When manganese tin oxide (Mn2SnO6) in Pbcn, #60 is calculated with r²SCAN, the maximum on-site magnetic moment is 2.42 μ_B, the magnetization is 0.00 T and the min(E_non-FM) − EFM is -23 meV per magnetic atom. We ran r²SCAN on Na3SF in Pm-3m and found that its shear modulus μ is 29 GPa and its Young's modulus of elasticity is 70 GPa. When Sr7Mg2Sb2Te6 in P-3m1 is calculated with r2SCAN+rVV10, the E_form is -1.67 eV atom⁻¹. We ran HSE06 on Zn2ZrTiN4 in Pc and found that its E_form is -0.97 eV atom⁻¹.